DFT results

compound  case  theory  remark  result
SiO2(101) (α-cristobalite, 4.9 single silanols/nm²)  reaction O-Ta(NtBu)(NMe2)2* + H2O → O-Ta(NtBu)(NMe2)(OH)* + HNMe2 (co-reactant's ligand exchange; following O-H* + Ta(NtBu)(NMe2)3 → O-Ta(NtBu)(NMe2)2* + HNMe2; the grafted Ta is bonded to one O of the surface), 1.63 nm² supercell  rev-vdW-DF2//r2SCAN+rVV10  not checked against measurements  ΔE_ads of the pre-reaction complex (negative when bound) -0.61 eV; ΔE_rxn (separated reactants → separated products) -0.18 eV; overall reaction energy at the most favourable site found (isolated reactants → isolated products) -0.40 eV; relative energy of the adsorbed product state before desorption (separated reactants = 0) -0.73 eV; ΔE for desorption of the volatile product 0.55 eV
dimerized Si0.5Ge0.5(100)-(2×1) with all dimer atoms singly capped by hydrogen  etch step Cl2(g) → Cl (on a further Ge) + Cl (on a further Si), with the surface's Ge-Si parted (the first reaction of Cl2 near the Si-Ge dimer bond of (*GeH)(*Si)2SiH), at a site with one Si that starts bonded to H at 1.49, Si at 2.35, Si at 2.36 and Ge at 2.46 Å, 1.22 nm² cell  RPBE//r2SCAN+rVV10  not checked against measurements; one random arrangement of the alloy  ΔE_ads prior to reaction (< 0 when bound) 0.11 eV; reaction energy from separated reactants to product -2.31 eV